First-principles data

formula	symmetry	system	method	remark	result
monoclinic Ca₄Nb₂O₉	P2₁/c, no. 14	lanthanum dopant on a calcium site (La_Ca), site multiplicity 4, Wyckoff letter e, coordinates 0.29 0.5 0.77	r2SCAN with HSE06 band edges	further charges may be stable	number of unpaired electrons (q = +1) 0.00; number of unpaired electrons (q = 0) 1
orthorhombic Ba₂InGaO₅	Imma, no. 74	nitrogen dopant on an oxygen site (N_O), on the 4c site with fractional coordinates (0.25, 0.25, 0.25)	r2SCAN with HSE06 band edges	-	number of unpaired electrons (q = 0) 1; number of unpaired electrons (q = -1) 0.00
monoclinic pentabismuth heptaoxide nitrate	P2₁/c, no. 14	zirconium dopant on a bismuth site (Zr_Bi), site multiplicity 4, Wyckoff letter e, coordinates 0.35 0.69 0.91	r2SCAN with HSE06 band edges	further charges may be stable	number of unpaired electrons (q = +1) 0.00; number of unpaired electrons (q = 0) 1
minrecordite (CaZn(CO₃)₂)	-	calcium vacancy (V_Ca)	r2SCAN with HSE06 band edges	-	number of unpaired electrons (q = +2) 2; number of unpaired electrons (q = -1) 1; number of unpaired electrons (q = -2) 0.00
topaz-type Al₂GeO₄F₂	-	gallium dopant on a germanium site (Ga_Ge)	r2SCAN with HSE06 band edges	further charges may be stable	number of unpaired electrons (q = 0) 1; number of unpaired electrons (q = -1) 0.00
spinel ZnIn2O4	Fd-3m	interstitial O	r2SCAN with HSE06 band edges	-	number of unpaired electrons (q = +2) 2; number of unpaired electrons (q = +1) 1; number of unpaired electrons (q = 0) 0.00
Y3Cu3Sb4	I-43d	Sb vacancy	r2SCAN with HSE06 band edges	-	number of unpaired electrons (q = +1) 0.00; number of unpaired electrons (q = 0) 1; number of unpaired electrons (q = -1) 0.00
orthorhombic CaTi₂O₅	Pbam, no. 55	calcium self-interstitial (Caᵢ)	r2SCAN with HSE06 band edges	further charges may be stable	number of unpaired electrons (q = +2) 0.00; number of unpaired electrons (q = +1) 1
rhombohedral Sc₃InS₆	R3, no. 146	tin dopant on an indium site (Sn_In)	r2SCAN with HSE06 band edges	-	number of unpaired electrons (q = +1) 0.00; number of unpaired electrons (q = 0) 1; number of unpaired electrons (q = -1) 0.00
silicon	-	tantalum interstitial defect (Taᵢ)	r2SCAN with HSE06 band edges	-	number of unpaired electrons (q = +2) 3; number of unpaired electrons (q = 0) 1; number of unpaired electrons (q = -1) 0.00
orthorhombic iron disilicide	-	arsenic dopant on a silicon site (As_Si), on the 16g position, fractional coordinates 0.13, 0.23, 0.45	r2SCAN with HSE06 band edges	-	number of unpaired electrons (q = +1) 0.00; number of unpaired electrons (q = 0) 1
trigonal BiB₂O₄F	P3₂, no. 145	nitrogen dopant on an oxygen site (N_O), 3a site at (0.15, 0.35, 0.6)	r2SCAN with HSE06 band edges	-	number of unpaired electrons (q = +1) 0.00; number of unpaired electrons (q = 0) 1; number of unpaired electrons (q = -1) 0.00